Formula	Space group	System	Theory	Remark	Result	expt.
monoclinic MgScTi3V3N8	Cm, monoclinic	-	r2SCAN meta-GGA	-	shear modulus 187 GPa; Young's modulus 449 GPa	-
tetragonal Zr2Mn5Sn3	I4/mmm, tetragonal	-	r2SCAN meta-GGA	the magnetic order is undecided	largest atomic moment 4.03 μB; magnetisation 0.00 T; size of the spin polarisation at Fermi level 0.00 %; lead of parallel spins over the best other order -71 meV per magnetic atom	-
monoclinic Sr2ZnGeS5	P21/c, monoclinic	-	r2SCAN meta-GGA	-	volume 24.5 Å³/atom	-
triclinic GaTe3Cl4	P1, triclinic	-	QSGW with the vertex	-	band gap by QSGW with the vertex 2.70 eV; least direct gap by QSGW with the vertex 2.70 eV	-
rhombohedral NaMgScTe3	R3m, rhombohedral	-	r2SCAN meta-GGA	-	calculated band gap 1.27 eV	-
GaP3N6	P21/c	-	r²SCAN+rVV10	-	formation energy -0.59 eV/atom	-
tetragonal Ba2In2SnN4	P4/mmm, tetragonal	-	r2SCAN meta-GGA	-	volume 24.1 Å³/atom	-
Li3Mo4O5N3	P1	no spin	r²SCANh	-	volume 10.1 Å³/atom	-
NbMoMn3P5	P21/m	-	r²SCAN+rVV10	-	density 5.98 g/cm³; energy above competing phases 20 meV/atom; cohesive energy 4.80 eV/atom; states at Fermi level 0.42 per eV per atom	-
trigonal NaFe3Zr2O9	P-3c1, trigonal	-	HSE06 hybrid DFT	-	calculated least direct gap 3.10 eV	-
cubic CaCu3O4	Pm-3n, cubic	-	HSE06 hybrid DFT	-	formation energy -1.27 eV/atom	-
orthorhombic Bi2O3	Ama2, orthorhombic	-	r2SCAN meta-GGA	-	formation energy -1.23 eV/atom	Bi2O3 (P21/c): formation enthalpy -571 kJ/mol (298 K)